Calculated properties

Q: What does PBEsol ΔSCF on r2SCAN+rVV10 geometries give for a surface Al atom (bonded to 5 O, and to S of the adsorbate; level with the adsorbate-free surface's top heavy atom) beside reacted EtSH (split into C2H5S (on Al) and H (on O)) on clean α-Al2O3(1-102) surface (θ = 0.82 nm⁻²) (remark: its lab check passed, but had no case like this; its calibration, in a metal, may not carry over; other products may be lower)?
A: The Al 2p3/2 binding energy (referenced to the vacuum level of the adsorbate-free surface, calibrated to one measured line) is 78.71 eV.

Q: What does PBEsol ΔSCF on r2SCAN+rVV10 geometries give for a surface Al atom (bonded to 3 N; 2.1 Å below the adsorbate-free surface's top heavy atom) beside reacted GaMe3 (split into C2H6Ga (on Al and F) and CH3 (on Al)) on AlN(0001) with 0.75 F per top-layer Al atom (θ = 1.00 nm⁻²) (remark: its lab check passed, but had no case like this; the slab has an unscreened polarization field; the slab's own field lowers the top's lines by roughly 0.55 eV against the substrate's; its calibration, in a metal, may not carry over; other products may be lower)?
A: The Al 2p3/2 binding energy (referenced to the vacuum level of the adsorbate-free surface, calibrated to one measured line) is 80.51 eV.